First-principles data

monoclinic Sr2Hg(BO3)2 (C2/m) / DFT-r2SCAN / hull distance 46 meV per atom / crystal binding energy relative to isolated atoms 5.55 eV/atom / density ρ 5.83 g/cm^3 / energy of formation including the spin-orbit interaction -2.503 eV/atom
orthorhombic AgPdAuO4 (Imma) / DFT-r2SCAN / shear modulus 22.0 GPa / elastic modulus (E) 62.3 GPa / Poisson's ratio (μ) 0.42 / density ρ 8.45 g/cm^3 / bulk modulus under hydrostatic loading 122 GPa / elastic anisotropy (universal index) 4.0
tetragonal AgAlSnTe4 (I-4) / r2SCAN+rVV10 / electron DOS effective mass 0.39 mₑ / Nc at 300 K 6.1e+18 per cm³ / spacing of the two lowest CBs 1.27 eV / mh 0.51 mₑ / hole density-of-states effective mass 1.1 mₑ / effective density of states for holes at T = 300 K 2.9e+19 per cm³
triclinic C38H34N6O2 (P-1) / r2SCAN+rVV10 / N 2p electron count per atom (filled states) 3.3 / N 2p-band center vs. VBM (occupied states) -5.06 eV
tetragonal MgZn4Al2 (I4/mmm) / DFT-r2SCAN / Fermi-level DOS projected onto Zn 3d orbitals (per eV per Zn atom) 0.010 / Fermi-level DOS projected onto Al 3p orbitals (per eV per Al atom) 0.22
tetragonal Pt12Ga3Sb (P4/mmm) / DFT-r2SCAN / Sb 5s electron count per atom (filled states) 1.7 / occupied Sb 5s band center relative to the Fermi level -10.28 eV / Sb 5p electron count per atom (filled states) 3.0 / occupied Sb 5p band center relative to the Fermi level -6.10 eV
orthorhombic Y3GaC3 (Pmma) / DFT-r2SCAN / formation enthalpy -0.54 eV/atom
orthorhombic PdPt2As (Cmcm) / DFT-r2SCAN / Fermi-level DOS projected onto Pd 4d orbitals (per eV per Pd atom) 0.27 / Fermi-level DOS projected onto Pt 5d orbitals (per eV per Pt atom) 0.28 / Fermi-level DOS projected onto As 4s orbitals (per eV per As atom) 0.10 / Fermi-level DOS projected onto As 4p orbitals (per eV per As atom) 0.22